DFT results

When the aqueous cleavage of the Si-H bond of Si(OSiH3)2(SiH3)-H (a cluster model of silicon's native oxide) by water (helped by H3PO4) (3 further explicit waters, etchant at 1 mol/L, associative path) is calculated with r2SCAN-D4/SMD//B3LYP-D4 (remark: this method missed its lab check), the Gibbs energy change ΔG for forming the prereaction complex from the separated reactants at 25 °C is 25.5 kJ/mol, the relative Gibbs free energy of TS1 (Si-O bond forming and 2 H transfers, 25 °C, separated reactants set to zero) is 77.0 kJ/mol, the Gibbs free energy change for forming the intermediate adduct from the separated reactants at 25 °C is 58.6 kJ/mol, the free energy of the Si–H cleavage/H-transfer transition state TS2 at 25 °C relative to the reactants at infinite separation is 79.2 kJ/mol and the Gibbs free energy of the product complex relative to the separated reactants at 25 °C is -58.8 kJ/mol.
We ran r2SCAN+rVV10 on the etch step (*N)2(*NH)SiF + HF(g) → (*N)(*NH)SiF2 + *NH (HF breaking the Si-N back bond (to *N), with a neighbouring group of the surface as the proton's relay) on a-Si3N4 surface model with 4.3 NH2 sites and 4.3 NH sites per nm² (Si center, neighbors before reaction F (1.61 Å), N (1.70 Å), N (1.78 Å) and N (1.82 Å), scission of the 1.82 Å bond, 1.16 nm² cell) (remark: its edge-sharing tetrahedra may be unusually reactive; one patch of a glass that a learned potential made; one site of one small amorphous model; the surface is metastable, as it has a lower form) and found that its shift in the cell's outward dipole moment in the adsorbed-product state, referenced to the surface before the step is -0.15 e Å.
When an O atom (bonded to 2 In and 2 Ga; 2.78 Å from the defect) at an O vacancy (charge +2; the missing O was bonded to 2 In and 2 Ga; nearest metals In at 2.2 Å, Ga at 2.3 Å, Ga at 2.4 Å, In at 2.7 Å and Ga at 3.3 Å) in amorphous InGaZnO4 is calculated with r²SCAN (remark: such values missed their lab check; a learned potential made the glass), the ¹⁷O QCC (C_Q) is -3.33 MHz and the asymmetry parameter η of the electric field gradient tensor is 0.64.
When an O atom (bonded to 2 In and 2 Zn; 3.47 Å from the defect) at an O vacancy holding one H (charge +1; as H on metal; the missing O was bonded to 2 In and 1 Ga; nearest metals Ga at 1.8 Å, In at 2.5 Å, In at 2.5 Å, Zn at 3.2 Å and In at 3.6 Å) in In-Ga-Zn oxide (amorphous, 5:1:6 metal atomic ratio) is calculated with r²SCAN (remark: not checked against measurements; a learned potential made the glass; without the cell's charged background, about 0.2 eV higher per unit of positive charge; with the core hole its sign may differ), the initial-state O 1s binding energy relative to the average for oxygen in the defect-free film is 0.35 eV and the O 1s binding energy shift in the initial-state approximation, relative to the same atom without the defect is 0.00 eV.
We ran DD-r2SCAN on Au replacing Al (Au_Al) in α-Al2O3 [R-3c] (total magnetic moment 1 μB for q = +1 and 2 μB for q = 0) (remark: such barriers missed their lab check, and real ones can be far lower) and found that its E_b (Marcus), hole capture, q = 0 is 0.49 eV.
We ran ωB97X-D3(BJ) on the product complex of the gas-phase abstraction Ti(CH3)Cl3 + SiCl3 → Ti(CH3)Cl2 + SiCl4 (doublet) and found that its S − ΣS(free reactants) at 298 K, 1 bar is -153.7 J/(mol K), its length of the additional Ti-Cl bond between the two reactants is 2.54 angstrom, its Mayer bond order (MBO) of the additional Ti–Cl bond linking the reactants is 0.36, its net Hirshfeld charge on the first reactant moiety is -0.36 e and its summed atomic spin populations Σρ_spin of the reactant 1 fragment is 0.96.
When a (101)-oriented TiO2/ZrO2 superlattice in the rutile structure (alternating 1 and 3 cation planes, zero stress, space group Pc) is calculated with r2SCAN+rVV10 (remark: not checked against measurements), the O contribution to the valence band maximum is 0.99, the fraction of Ti character at the bottom of the conduction band is 0.85, the fraction of O character at the bottom of the conduction band is 0.08 and the fraction of Zr character at the bottom of the conduction band is 0.07.
When a surface W atom (bonded to 10 W, and to 3 C of the adsorbate; 0.1 Å above the adsorbate-free surface's top heavy atom) beside intact adsorbed Ru(EtCp)2 on bare W(110) (coverage 0.88 per nm²) is calculated with PBEsol ΔSCF on r2SCAN+rVV10 geometries (remark: its lab check passed, but had no case like this; partly dissociated, with a bond stretched by over 18%), the binding energy of the W 4f7/2 photoemission line (zero at the Fermi level, calibrated using one measured line) is 31.28 eV and the W 4f7/2 relative binding energy (substrate line set to zero) is -0.11 eV.
When Mo (bcc) sigma-5 (310)[001] symmetric tilt boundary containing Na (solute on the Mo site 2.1 Å away from the interface plane, boundary area of 0.78 nm² per solute atom) is calculated with r²SCAN (remark: this method missed its lab check), the E_seg relative to a substitutional site in bulk Mo (negative if bound) is -0.30 eV.
We ran r2SCAN on HSE06 geometries on substitutional Au next to an interstitial Mn atom (Au_Si–Mn_i) in diamond cubic Si (charge +1, spin 3/2, about C3v symmetry, nucleus: Mn with 9 Si at 2.51 to 2.77 Å and 1 Au at 2.57 Å, part of the defect and with the most spin) (remark: not checked against measurements; may be spin-contaminated; sensitive to the k-mesh) and found that its e²Qq/h (⁵⁵Mn) is -30.7 MHz.
When extra O atom at an interstitial site near the amorphous La2O3/amorphous SiO2 interface (depth 5.3 Å in a-La2O3 from interface 1, q = +2: 3 La and 1 O neighbours, q = -2: 4 La neighbours, E_F = E_VBM(a-La2O3), referenced to gas-phase O2) is calculated with HISS (remark: one site in one model; not checked against measurements), the E_form(q = +2) is -3.82 eV, the E_form(q = +1) is -1.42 eV and the E_form(q = 0) is -0.33 eV.
When WF6 on Si-terminated tetragonal WSi2(112) with 14.5 preadsorbed F atoms per nm² (cell cross-section 1.24 nm^2) is calculated with r2SCAN+rVV10//rev-vdW-DF2 (remark: the same calculation in rev-vdW-DF2 missed its lab check on clean surfaces; the surface itself rearranges; the layer rearranges into a lower form than its reference; may include a further rebuilding of the surface; it binds differently on the clean surface), the change in adsorption energy relative to the clean surface (positive = weaker binding) is 0.96 eV.
When an O atom (neighbours Zn at 1.93 Å (which has 4 O), In at 2.07 Å (6 O), In at 2.12 Å (6 O)) in amorphous In-Zn-O with In:Zn = 1:3 (melt-quench model no. 5, without defects, 1 eV smearing, energy calibration from the experimental ZnO peak position) is calculated with r2SCAN with half a core hole (remark: such values missed their lab check; a learned potential made the glass), the oxygen K-edge photoabsorption onset (defined by σ reaching 0.25 Mb) is 531.23 eV, the centre of gravity of the oxygen K-edge X-ray absorption spectrum over 528–548 eV is 538.27 eV, the 1st peak energy in O K-XANES (of 4 peaks) is 533.6 eV, the absorption peak position E_peak at the O K edge (peak 2 of 4) is 536.8 eV, the photon energy at the 3rd of 4 O K-edge absorption maxima is 539.2 eV and the photon energy of the 4th of 4 absorption maxima at the oxygen K edge is 544.6 eV.
We ran PBE0-D3(BJ)//ωB97X-D3(BJ) on the gas-phase protolysis MoCp2Cl2 + HI → MoCpCl2I + CpH (remark: the same calculation in ωB97M-V missed its lab check on activation energies) and found that its enthalpy of the singlet transition state for step 2 of 2 relative to the separated reactants at 298 K is 107.2 kJ/mol.
We ran HSE06 on r2SCAN geometries on an O atom (bonded to 4 Zn; 2.65 Å from the defect) at an O vacancy holding two H (charge +2; as one H on metal and a hydroxyl; the missing O was bonded to 1 In and 3 Zn; nearest metals Zn at 1.7 Å, In at 1.9 Å, Zn at 2.2 Å, Zn at 2.7 Å and In at 3.3 Å) in amorphous In-Zn-O with In:Zn = 1:2 (remark: such values missed their lab check; a learned potential made the glass) and found that its ¹⁷O QCC (C_Q) is 2.05 MHz.
We ran rev-vdW-DF2 on the band of the antisymmetric Si-C stretch of CH3 bonded to Si (mixed with the rock of CH3 bonded to Si; 2 modes per cell) at the reacting site after the step Si-H* + SiMe3(NMe2) → Si-SiMe3* + HNMe2 on H-passivated Si0.5Ge0.5(100)-2×1 surface with one H atom per dimer atom (supercell cross-section 1.2 nm²) (remark: not checked against measurements; one random arrangement of the alloy; the product may have lower forms) and found that its out-of-plane IR intensity per cell is 0.6 km/mol.
We ran transition-state theory on RPBE-D3(0) on r2SCAN+rVV10 geometries on one Si atom on free-standing monolayer H-phase WS2 with the closest cross-face pair of S vacancies (remark: not checked against measurements; bonds of the sheet break open; rough, by a factor of ten or more; no tunnelling) and found that its decimal logarithm of the 25 °C crossing rate in s⁻¹ over the through-sheet barrier from the as-landed state is -36.5 and its decimal logarithm of the 400 °C crossing rate in s⁻¹ over the through-sheet barrier from the as-landed state is -9.0.
We ran r2SCAN+rVV10 on wurtzite-type AlN with strontium substituted on 25% and hafnium on 25% of the cation sites (0 GPa, one Al24Sr12Hf12N48 quasirandom supercell, spatially uniform +P to −P switching through P6_3/mmc) and found that its cell volume per cation at the saddle point is 26.70 Å³, its axial ratio c/a at the transition state is 1.213 and its theoretical bandgap (at the transition state) is 1.56 eV.
When a free-standing 0.59 nm diameter [100] nanowire of ZrSi2 [Cmcm] (6-atom Zr2Si4 repeat unit) is calculated with r²SCAN (remark: magnetic here, unlike the bulk, perhaps spuriously), the average change in bond distances from the unrelaxed bulk cut to the optimized geometry is -5.4 % and the maximum transverse internuclear separation d_max in the wire is 3.9 angstrom.
We ran HSE06 on Mg replacing Al next to an interstitial H atom (Mg_Al–H_i) in w-AlN (charge -1, spin 1/2, about Cs symmetry, nucleus: N with 3 Al at 1.84 to 1.87 Å, 1 Mg at 2.04 Å and 1 H at 2.07 Å, 2.07 Å from the atom with the most spin, mean of 2 alike) (remark: this charge is never the stable one) and found that its isotropic ¹⁴N hfcc is 19.7 MHz, its axial part b of the ¹⁴N hyperfine interaction (A∥ = a_iso + 2b) is 4.92 MHz, its C_Q(¹⁴N) is -0.70 MHz, its η_Q is 0.65, its spin-up minus spin-down electron count in the atom's Voronoi cell is 0.091 electrons and its s-projected spin magnetization within the atom's PAW sphere is 0.008 electrons.
When SiF4(ads) → SiF3(ads) + F(ads) on C54-TiSi2(131) (Si/Ti termination, a < b < c) is calculated with RPBE//rev-vdW-DF2 (remark: DFT didn't follow the whole path), the reaction barrier measured from the adsorbed reactant is 0.40 eV and the TS energy vs. gas-phase reactant is 0.36 eV.
We ran r²SCAN on migration of the Ge interstitial in NbB2 [P6/mmm] and found that its Ge magnetic moment at the saddle point is 0 μB, its saddle-point relaxation volume is 28.3 Å³, its nearest germanium-boron distance at the transition state is 2.14 angstrom and its nearest germanium-niobium distance at the transition state is 2.55 angstrom.
We ran r2SCAN+rVV10 on the reaction H(g) → H(surface) on H/ZrN(100) with 19.1 H atoms nm⁻² adsorbed on the originally clean surface (0.84 nm^2 surface supercell) (remark: not checked against measurements; a rebuilt layer, which a real surface needn't reach) and found that its ΔE_r averaged over coverage from 0 to this value is -2.43 eV.
We ran ωB97M-V//ωB97X-D3(BJ) on the gas-phase dissociation MoO2(NMe2)⁺ → MoO2 + NMe2⁺ (rearranged) (remark: not checked against measurements) and found that its energy change on dissociation at 0 K is 1.49 eV.